First-principles data

Au1 Mo3 (Pm-3n, No. 223) by DFT (PBEsol) -> average volume per atom 15.6 Å³ per atom
L12 TiAl3 (Pm-3m), -3% uniaxial strain along [110] by HSE06 hybrid DFT -> average volume per atom 15.2 Å³ per atom
Mn5S6 (P-31c) by SevenNet-l3i5 (machine-learned potential) (remark: not the ground state) -> heat of formation -0.55 eV/atom
In3Ag2Co2Sb3 (P3m1), on the lattice of In3Cu2Co2Sb3 by r2SCAN meta-GGA -> mean nearest-neighbour (NN) spacing 2.586 angstrom, mean Ag-site bond distance (CN = 8) 2.781 angstrom